formula; symmetry; case; functional; remark; result
wolfram; Im3̄m; Al on W's site at the ⟨100⟩ edge dislocation, b = ⟨100⟩, line direction ⟨011⟩, slip plane (011), defect spacing of 8.9 Å along the line; PBEsol; -; "Al nearest-neighbour distance at the dislocation core 2.55 Å; Loewdin partial charge of the aluminum atom at the dislocation core -0.61 e; lowest-energy site to core center distance 1.7 Å; Voronoi excess volume of its most favourable core site before segregation -5.7 %"
Mo; Im-3m; Al on Mo's site at the ⟨100⟩ edge dislocation, Burgers vector ⟨100⟩, line along ⟨011⟩, glide plane (011), one defect per 8.9 Å of line; PBEsol; -; "Al nearest-neighbour distance in bulk 2.74 Å; net charge on the aluminum atom from Löwdin population analysis, in the bulk -0.60 e"
excess Al atom dissolved in porous OSG (SiCOH) at two methyl groups per three Si; -; charge 0 e, most stable site in each amorphous cell, cell-averaged; r²SCAN; "this method missed its lab check; the glass is a bond-switching model"; nearest-neighbour distance from Al 1.68 Å
added Al atom in a-MgAl₂O₄; -; charge 0 e, most stable site in each amorphous cell, cell-averaged; r²SCAN; "this method missed its lab check; a learned potential made the glass; an electronic state is unsure"; nearest-neighbour distance from Al 1.81 Å
one extra Al atom in carbon-doped silicon oxide (SiCOH) with a 1:3 methyl-to-Si ratio; -; charge +1 e, most stable site in each amorphous cell, cell-averaged; r²SCAN; "this method missed its lab check; the glass is a bond-switching model"; nearest-neighbour distance from Al 1.66 Å
an extra Al atom in phosphosilicate glass with one P to eight Si; -; charge 0, mean over cells' lowest sites; r²SCAN; "this method missed its lab check; the glass is a bond-switching model; charge or spin leaves the guest in some cells"; nearest-neighbour distance from Al 1.70 Å
nickel monoaluminide; Pm3̄m; Al on Ni's site at the antiphase boundary on (112), fault vector 1/2[111̄]; r²SCAN; -; "nearest-neighbor distance of Al on the site nearest the fault plane 2.398 Å; aluminum Bader net charge away from the fault (bulk-like site) 0.00 e; distance between Al and its closest neighboring atom, far from the fault 2.579 Å; relaxation volume Ω_rel in the bulk-like region distant from the fault 6.4 Å^3"
titanium; P6₃/mmc; Al on Ti's site at the prismatic ⟨a⟩ edge dislocation, 1/3⟨11-20⟩(11̄00) slip system, line direction ξ = [0001], 1 defect per 9.2 Å of line length; PBEsol; -; "Al nearest-neighbour distance in bulk 2.82 Å; net charge on the aluminum atom from Löwdin population analysis, in the bulk -0.90 e"
an extra Al atom in amorphous Si4O5N2; -; charge +3, mean over cells' lowest sites; r²SCAN; "this method missed its lab check; a learned potential made the glass"; nearest-neighbour distance from Al 1.77 Å
GaN; P63mc; Al on Ga's site at the perfect basal screw dislocation, Burgers vector 1/3⟨11-20⟩, line along ⟨11-20⟩, core structure: shuffle set, in the middle of a six-membered ring, one defect per 12.7 Å of line; r²SCAN; -; "d_min(Al–X) in bulk, X = any neighboring atom, charge state 0 1.89 Å; Löwdin partial charge of Al in the bulk for the 0 charge state 1.11 e; V_rel in bulk (charge state 0) -2.0 Å^3"
added Al atom in a-Zn₂SiO₄; -; charge +1 e, most stable site in each amorphous cell, cell-averaged; r²SCAN; "this method missed its lab check; a learned potential made the glass; charge or spin leaves the guest in some cells"; nearest-neighbour distance from Al 1.71 Å
added Al atom in a-Y₂O₃; -; charge +3 e, most stable site in each amorphous cell, cell-averaged; r²SCAN; "this method missed its lab check; a learned potential made the glass"; nearest-neighbour distance from Al 1.79 Å
added Al atom in a-ZrO₂; -; charge +3 e, most stable site in each amorphous cell, cell-averaged; r²SCAN; "this method missed its lab check; a learned potential made the glass"; nearest-neighbour distance from Al 1.79 Å
added Al atom in a-SiCN:H (H content 21 at.%); -; charge 0 e, most stable site in each amorphous cell, cell-averaged; r²SCAN; "this method missed its lab check; the glass is a bond-switching model; the guest binds to a flaw of the glass in some cells; an electronic state is unsure"; nearest-neighbour distance from Al 1.88 Å
added Al atom in a-SiCN:H (H content 39 at.%); -; charge +2 e, most stable site in each amorphous cell, cell-averaged; r²SCAN; "this method missed its lab check; the glass is a bond-switching model; charge or spin leaves the guest in some cells"; nearest-neighbour distance from Al 1.79 Å
a-SiOₓ, x = 1.5, with a single Al interstitial; -; charge +1 e, most stable site in each amorphous cell, cell-averaged; r²SCAN; "this method missed its lab check; the glass is a bond-switching model"; nearest-neighbour distance from Al 1.69 Å